[HSE06-D3(BJ)//r2SCAN+rVV10] Ge(001)-(2×1), bare except at the reaction site, reaction C(CH3)3* → H* + CH2C(CH3)2(g) (β-hydride elimination; the group's β H atom goes to a surface Ge atom that is two bonds from its site) at the two atoms of one dimer (Ge-C(CH3)3 and Ge-H), in-plane supercell area 2.56 nm² (remark: not checked against measurements): reaction barrier = 2.10 eV, reverse barrier height with respect to the products in their adsorbed state = 1.17 eV
[HSE06-D3(BJ)//r2SCAN+rVV10] amorphous SiO2 with 4.1 OH per nm², etch step (*O)Si(OH)3 + HF(g) → *OH + SiF(OH)3(g) (HF breaking the last Si-O back bond; once the site has reacted with 2 H2O), at the Si that starts bonded to O at 1.61, O at 1.61, O at 1.63 and O at 1.65 Å, whose 1.63 Å bond breaks, 1.45 nm² cell (remark: r2SCAN+rVV10 missed its lab check on barriers; one patch of a glass that a learned potential made; one site of one small amorphous model; the surface is metastable, as it has a lower form): activation energy E_a with respect to the adsorbed reactant state = 1.58 eV, E(TS) − E(separated reactants) = 0.93 eV, energy barrier for the back reaction from the adsorbed product complex = 1.67 eV
[ωB97M-V//r2SCAN+rVV10] a-Si3N4 with 4.3 NH2/nm² and 4.3 NH/nm², reaction BuNH2 → C4H10N* + H* (by N-H scission, opening one of the surface's Si-N bonds; BuNH2 = butylamine), in-plane cell area 1.16 nm² (remark: r2SCAN+rVV10 missed its lab check on barriers; its edge-sharing tetrahedra may be unusually reactive; one patch of a glass that a learned potential made; the slab has a lower form): reaction barrier from the adsorbed state = 1.69 eV, apparent barrier (transition state vs. separated reactants) = 0.77 eV
[HSE06-D3(BJ)//r2SCAN+rVV10] (100) surface of Si0.5Ge0.5 in the 2×1 reconstruction with one H at each end of every dimer, etch step H2O2(g) → H2O (near the surface, with no covalent bond to it) + O (on the site's neighbour Si and a further Ge), with the surface's Si-Ge parted (the first reaction of H2O2 near the Si-Si back bond of (*Ge)(*GeH)(*Si)SiH), at a site with one Si that starts bonded to Si at 2.36, Si at 2.36, Si at 2.39 and Ge at 2.41 Å, 1.22 nm² cell (remark: r2SCAN+rVV10 missed its lab check on barriers; another bond may react more easily; one random arrangement of the alloy): activation energy E_a with respect to the adsorbed reactant state = 1.12 eV, E(TS) − E(separated reactants) = 0.85 eV, backward barrier = 4.91 eV, effective activation energy E_a,eff (greatest rise from any state to any later state) = 1.12 eV